a freestanding (001)-oriented film of GeO2 in the α-PbO2 structure (Pbcn, 10 cation layers thick) (indexed on a 4.3 × 5.3 × 4.8 Å cell, bare) was studied in r²SCAN+rVV10 (remark: not checked against measurements), where its average bond length of 3-fold coordinated surface O equals 1.91 angstrom and its average Bader charge on surface O atoms bonded to 3 cations equals -1.27 e. Within r²SCAN+rVV10, a freestanding ZnO thin film with (0001) orientation and 6 cation layers derived from the wurtzite structure (P63mc) (2×2 cell, with 4 × (OH⁻ added on the positive face and H⁺ added on the negative face) per 36 Å² cell) (remark: not checked against measurements; without spin, though a triplet is lower in r2SCAN+rVV10) is found to have an average bond length d_avg of O coordinated to 3 metal atoms at the surface with negative polarization charge of 1.97 angstrom, an average partial charge (Bader) of O with cation coordination number 3 at the negative polar surface of -1.26 e, a mean metal–OH distance for OH bonded to 3 metal atoms at the negative polar face of 2.09 angstrom, an avg. Bader partial charge of OH (bound to 3 cations, negative polar surface) of -0.65 e and a mean Bader charge of H2O bound to no cations (at the polarization's negative face) of -0.04 e.